Simulation summary

Task: estimate the PBE0-D3(BJ)//ωB97X-D3(BJ) result for the post-reaction complex of the ligand exchange WF6 + Al(C2H5)3 → W(C2H5)F5 + Al(C2H5)2F in the gas phase (spin multiplicity 1) (remark: not checked against measurements).
Answer: enthalpy at 298 K with respect to the infinitely separated reactants -126.1 kJ/mol

Q: What does PBE0-D3(BJ)//ωB97X-D3(BJ) give for an intermediate of the gas-phase ligand exchange Cu(Me-amd) + BH3 → CuH + BH2N(C(CH3)(NCH3))(CH3) (singlet, with both the old and the new bonds; Me-amd: N,N'-dimethylacetamidinate) (remark: not checked against measurements)?
A: The enthalpy at 298 K with respect to the infinitely separated reactants is -279.9 kJ/mol.

Task: estimate the PBE0-D3(BJ)//ωB97X-D3(BJ) result for the reactant complex of the gas-phase reaction CH3C(O)OH + Si(OCH3)(OSiH3)3 → CH3OH + Si(OSiH3)3(OC(O)(CH3)) (singlet; second reactant: a molecular model of a methoxy group; surface modeled: silica) (remark: not checked against measurements).
Answer: enthalpy at 298 K with respect to the infinitely separated reactants -44.0 kJ/mol

Task: estimate the PW6B95-D3(BJ)//ωB97X-D3(BJ) result for an intermediate minimum on the potential energy surface for the gas-phase ligand exchange NbCl5 + Al(C2H5)3 → Nb(C2H5)Cl4 + Al(C2H5)2Cl (on the singlet surface, new bonds made with the old ones still present) (remark: not checked against measurements).
Answer: enthalpy at 298 K with respect to the infinitely separated reactants -95.7 kJ/mol

Q: What does ωB97M-V//ωB97X-D3(BJ) give for the post-reactive complex in the gas-phase reaction of SiCl(CH3)3 with N2H4 to give Si(CH3)3(NHNH2) and HCl (spin multiplicity 1) (remark: not checked against measurements)?
A: The enthalpy at 298 K with respect to the infinitely separated reactants is 19.9 kJ/mol.

Q: What does ωB97M-V//ωB97X-D3(BJ) give for the pre-reaction complex for the gas-phase abstraction reaction Zn(CH3)2 + H → Zn(CH2)(CH3) + H2 (total electron spin 1/2) (remark: not checked against measurements)?
A: The enthalpy at 298 K with respect to the infinitely separated reactants is -31.8 kJ/mol.

Q: What does PW6B95-D3(BJ)//ωB97X-D3(BJ) give for the association complex formed by IrF6 and BH3 in the gas phase before they exchange ligands to yield IrHF5 and BH2F (quartet state) (remark: not checked against measurements; strong spin-orbit coupling is left out)?
A: The enthalpy at 298 K with respect to the infinitely separated reactants is -87.2 kJ/mol.

Q: What does PBE0-D3(BJ)//ωB97X-D3(BJ) give for the prereactive complex in the gas-phase abstraction reaction of ScCl3 with SiCl3 forming ScCl2 and SiCl4 (total electron spin 1/2) (remark: not checked against measurements)?
A: The enthalpy at 298 K with respect to the infinitely separated reactants is -67.8 kJ/mol.

Q: What does PBE0-D3(BJ)//ωB97X-D3(BJ) give for an intermediate minimum on the potential energy surface for the gas-phase ligand exchange NiCl2 + BH3 → NiHCl + BH2Cl (S = 1, with both the original and the newly formed bonds) (remark: not checked against measurements)?
A: The enthalpy at 298 K with respect to the infinitely separated reactants is -136.2 kJ/mol.

Task: estimate the ωB97M-V//ωB97X-D3(BJ) result for the pre-reaction complex for the gas-phase abstraction reaction AlH(CH3)2 + Cl → AlH(CH2)(CH3) + HCl (total electron spin 1/2) (remark: not checked against measurements).
Answer: enthalpy at 298 K with respect to the infinitely separated reactants -191.1 kJ/mol

Task: estimate the ωB97M-V//ωB97X-D3(BJ) result for the reactant complex of the gas-phase reaction Si(CH3)3(NHSi(CH3)3) + Si(O)(OSiH3)3 → Si(CH2)(CH3)2(NHSi(CH3)3) + Si(OH)(OSiH3)3 (doublet; second reactant: a molecular model of a non-bridging oxygen, which is an Si-O radical; surface modeled: silica) (remark: not checked against measurements).
Answer: enthalpy at 298 K with respect to the infinitely separated reactants -61.9 kJ/mol

Task: estimate the r²SCAN-D4//ωB97X-D3(BJ) result for the post-reaction complex of the ligand exchange TaF5 + SiH2Cl2 → TaClF4 + SiH2ClF in the gas phase (spin multiplicity 1) (remark: not checked against measurements).
Answer: enthalpy at 298 K with respect to the infinitely separated reactants -46.8 kJ/mol

Q: What does PBE0-D3(BJ)//ωB97X-D3(BJ) give for the reactant complex of the gas-phase reaction HfCpCl3 + Si(NH2)4 → Hf(NHSi(NH2)3)CpCl2 + HCl (singlet; second reactant: a molecular model of an amino group; surface modeled: silicon nitride) (remark: not checked against measurements)?
A: The enthalpy at 298 K with respect to the infinitely separated reactants is -123.0 kJ/mol.

Task: estimate the PW6B95-D3(BJ)//ωB97X-D3(BJ) result for the initial adduct of MoCl5 with Si(OOH)(OSiH3)3 in their gas-phase reaction to form Mo(OOSi(OSiH3)3)Cl4 and HCl (doublet; second reactant: a molecular model of a hydroperoxide; surface modeled: silica) (remark: not checked against measurements).
Answer: enthalpy at 298 K with respect to the infinitely separated reactants -78.1 kJ/mol

Q: What does ωB97M-V//ωB97X-D3(BJ) give for an intermediate of the gas-phase ligand exchange MoHCp(CO)3 + AlH3 → MoH2(CO)3 + AlH2Cp (on the singlet surface, new bonds made with the old ones still present) (remark: not checked against measurements)?
A: The enthalpy at 298 K with respect to the infinitely separated reactants is -5.9 kJ/mol.

Q: What does PBE0-D3(BJ)//ωB97X-D3(BJ) give for the prereactive complex in the gas-phase abstraction reaction of GaF3 with CH3 forming GaF2 and CH3F (total electron spin 1/2) (remark: not checked against measurements)?
A: The enthalpy at 298 K with respect to the infinitely separated reactants is -50.9 kJ/mol.

Task: estimate the ωB97M-V//ωB97X-D3(BJ) result for an intermediate of the gas-phase reaction Ru(C2H5)Cp(CO)2 + B(OH)(OSiH3)2 → Ru(OB(OSiH3)2)Cp(CO)2 + C2H6 (singlet, whose only reacting bonds are the old Ru-C and the new H-C; second reactant: a molecular model of boron's hydroxyl; surface modeled: silica) (remark: not checked against measurements).
Answer: enthalpy at 298 K with respect to the infinitely separated reactants 136.1 kJ/mol

Q: What does ωB97M-V//ωB97X-D3(BJ) give for the reactant complex of the gas-phase reaction MoOF4 + Si(NH2)(OSiH3)3 → Mo(OSi(OSiH3)3)(NH2)F4 (singlet; second reactant: a molecular model of an amino group on oxide; surface modeled: silicon oxynitride) (remark: not checked against measurements)?
A: The enthalpy at 298 K with respect to the infinitely separated reactants is -52.5 kJ/mol.

Task: estimate the r²SCAN-D4//ωB97X-D3(BJ) result for the reactant complex of the gas-phase abstraction Rh(EtCp)(chd) + H → Rh(cyclo[C(CHCH3)CHCHCHCH])(chd) + H2 (doublet; chd: 1,3-cyclohexadiene) (remark: not checked against measurements).
Answer: enthalpy at 298 K with respect to the infinitely separated reactants -122.7 kJ/mol

Q: What does PW6B95-D3(BJ)//ωB97X-D3(BJ) give for the pre-reactive complex for the silylation reaction AlF3 + Si2H6 → Al(SiH3)F2 + SiH3F in the gas phase (spin multiplicity 1) (remark: not checked against measurements)?
A: The enthalpy at 298 K with respect to the infinitely separated reactants is -44.3 kJ/mol.

Q: What does ωB97M-V//ωB97X-D3(BJ) give for the gas-phase adduct of NiCl2 with CH3OH preceding protonolysis to Ni(CH3O)Cl and HCl (triplet spin state) (remark: not checked against measurements)?
A: The enthalpy at 298 K with respect to the infinitely separated reactants is -94.8 kJ/mol.

Task: estimate the PBE0-D3(BJ)//ωB97X-D3(BJ) result for the reactant complex of the gas-phase protolysis Cu(iPr-amd) + N2H4 → Cu(NH2NH) + HiPr-amd (singlet; HiPr-amd: N,N'-diisopropylacetamidine, iPr-amd: N,N'-diisopropylacetamidinate) (remark: not checked against measurements).
Answer: enthalpy at 298 K with respect to the infinitely separated reactants -131.1 kJ/mol

Task: estimate the PBE0-D3(BJ)//ωB97X-D3(BJ) result for the product complex of the gas-phase protolysis Rh(EtCp)(CO)2 + HI → RhI(CO)2 + EtCpH (singlet; EtCpH: 1-ethylcyclopentadiene) (remark: not checked against measurements).
Answer: enthalpy at 298 K with respect to the infinitely separated reactants -57.4 kJ/mol

Task: estimate the PW6B95-D3(BJ)//ωB97X-D3(BJ) result for the post-reaction complex of the ligand exchange MoO2Cl2 + AlH3 → MoH(O)2Cl + AlH2Cl in the gas phase (spin multiplicity 1) (remark: not checked against measurements).
Answer: enthalpy at 298 K with respect to the infinitely separated reactants -146.9 kJ/mol

Q: What does r²SCAN-D4//ωB97X-D3(BJ) give for the precursor complex for gas-phase conversion of CH3CH2OH and Si(O)(OSiH3)3 into CH3CHOH and Si(OH)(OSiH3)3 (doublet; second reactant: a molecular model of a non-bridging oxygen, which is an Si-O radical; surface modeled: silica) (remark: not checked against measurements)?
A: The enthalpy at 298 K with respect to the infinitely separated reactants is -46.2 kJ/mol.

Task: estimate the ωB97M-V//ωB97X-D3(BJ) result for the prereactive complex in the gas-phase abstraction reaction of TiCl4 with CH3 forming TiCl3 and CH3Cl (total electron spin 1/2) (remark: not checked against measurements).
Answer: enthalpy at 298 K with respect to the infinitely separated reactants -3.0 kJ/mol

Task: estimate the ωB97M-V//ωB97X-D3(BJ) result for an intermediate of the gas-phase ligand exchange NbCl5 + BH3 → NbHCl4 + BH2Cl (singlet, with both the old and the new bonds) (remark: not checked against measurements).
Answer: enthalpy at 298 K with respect to the infinitely separated reactants -72.6 kJ/mol

Task: estimate the r²SCAN-D4//ωB97X-D3(BJ) result for the post-reaction complex of the ligand exchange Al(CH3)3 + AlI3 → Al(CH3)2I + Al(CH3)I2 in the gas phase (spin multiplicity 1) (remark: not checked against measurements).
Answer: enthalpy at 298 K with respect to the infinitely separated reactants -136.8 kJ/mol

Q: What does ωB97M-V//ωB97X-D3(BJ) give for an intermediate of the gas-phase oxidative addition Ir(acac)(CO) + CH4 → IrH(acac)(CH3)(CO) (singlet, with both the old and the new bonds; acac: acetylacetonate) (remark: not checked against measurements)?
A: The enthalpy at 298 K with respect to the infinitely separated reactants is -82.4 kJ/mol.

Q: What does PBE0-D3(BJ)//ωB97X-D3(BJ) give for the reactant complex of the gas-phase protolysis TaCl5 + (CH3)3CNH2 → Ta((CH3)3CNH)Cl4 + HCl (singlet) (remark: not checked against measurements)?
A: The enthalpy at 298 K with respect to the infinitely separated reactants is -123.0 kJ/mol.

Task: estimate the PW6B95-D3(BJ)//ωB97X-D3(BJ) result for the gas-phase adduct of SnCl2 with HCOOH preceding protonolysis to Sn(HCOO)Cl and HCl (spin multiplicity 1) (remark: not checked against measurements).
Answer: enthalpy at 298 K with respect to the infinitely separated reactants -75.8 kJ/mol

Q: What does PBE0-D3(BJ)//ωB97X-D3(BJ) give for an intermediate of the gas-phase silylation Ir(EtCp)(cod) + SiH4 → Ir(SiH3)(cod) + EtCpH (singlet, whose only reacting bonds are the old Ir-C and the new Ir-Si; EtCpH: 1-ethylcyclopentadiene, cod: 1,5-cyclooctadiene) (remark: not checked against measurements)?
A: The enthalpy at 298 K with respect to the infinitely separated reactants is 34.6 kJ/mol.